Computed values

ωB97X-D3(BJ) run on product-side complex on the gas-phase ligand-exchange pathway from TiCl4 + AlI3 to TiCl3I + AlClI2, S = 0 finished: entropy at 298 K and 1 bar relative to the separated reactants = -160.4 J/(mol K), Cl-Al distance (additional bond between the two reactants) = 2.23 Å, Cl-Al Mayer bond order (additional bond between the two reactants) = 0.72, total Hirshfeld charge on the first reactant's atoms = -0.01 e
ωB97X-D3(BJ) run on intermediate formed when Ga(C2H5)3 undergoes gas-phase ligand exchange with BH3 to yield GaH(C2H5)2 and BH2CH2CH3, singlet, both breaking and forming bonds present finished: entropy at 298 K and 1 bar relative to the separated reactants = -159.9 J/(mol K), Ga-B distance (additional bond between the two reactants) = 2.24 Å, Ga-B Mayer bond order (additional bond between the two reactants) = 0.30, total Hirshfeld charge on the first reactant's atoms = 0.27 e
ωB97X-D3(BJ) run on intermediate formed when TaCl5 undergoes gas-phase ligand exchange with AlI3 to yield TaCl4I and AlClI2, singlet, both breaking and forming bonds present finished: entropy at 298 K and 1 bar relative to the separated reactants = -168.8 J/(mol K), total Hirshfeld charge on the first reactant's atoms = 0.05 e
ωB97X-D3(BJ) run on product complex of the gas-phase protolysis Ni(CH2CHCH2)Cp + HCl → NiCpCl + CH3CHCH2, S = 0 finished: entropy at 298 K and 1 bar relative to the separated reactants = -135.3 J/(mol K), total Hirshfeld charge on the first reactant's atoms = 0.27 e
ωB97X-D3(BJ) run on the product complex of the gas-phase protolysis Rh(C2H4)2Cp + CH3OH → Rh(C2H4)2(CH3O) + CpH, singlet finished: entropy at 298 K and 1 bar relative to the separated reactants = -173.7 J/(mol K), total Hirshfeld charge on the first reactant's atoms = 0.25 e
ωB97X-D3(BJ) run on reactant complex of the gas-phase reaction Hf(CH3O)3Cp + Si(OH)2(OSiH3)2 → Hf(OSi(OH)(OSiH3)2)(CH3O)2Cp + CH3OH, singlet; second reactant: a molecular model of a geminal silanol; surface modeled: silica finished: entropy at 298 K and 1 bar relative to the separated reactants = -270.5 J/(mol K), Hf-O distance (additional bond between the two reactants) = 2.25 Å, Hf-O Mayer bond order (additional bond between the two reactants) = 0.33, O-Si distance (additional bond between the two reactants) = 1.90 Å, O-Si Mayer bond order (additional bond between the two reactants) = 0.58, total Hirshfeld charge on the first reactant's atoms = 0.22 e
ωB97X-D3(BJ) run on reactant complex of the gas-phase oxygen transfer Ni(CO)3 + N2O → NiO(CO)3 + N2, S = 0 finished: entropy at 298 K and 1 bar relative to the separated reactants = -134.2 J/(mol K), Ni-N distance (additional bond between the two reactants) = 2.06 Å, Ni-N Mayer bond order (additional bond between the two reactants) = 0.26, total Hirshfeld charge on the first reactant's atoms = -0.10 e
ωB97X-D3(BJ) run on product-side complex on the gas-phase ligand-exchange pathway from RuF5 + AlCl3 to RuClF4 + AlCl2F, quartet PES (remark: spin-contaminated) finished: entropy at 298 K and 1 bar relative to the separated reactants = -166.9 J/(mol K), Ru-Cl distance (additional bond between the two reactants) = 2.42 Å, Ru-Cl Mayer bond order (additional bond between the two reactants) = 0.65, F-Al distance (additional bond between the two reactants) = 1.78 Å, F-Al Mayer bond order (additional bond between the two reactants) = 0.64, total Hirshfeld charge on the first reactant's atoms = -0.24 e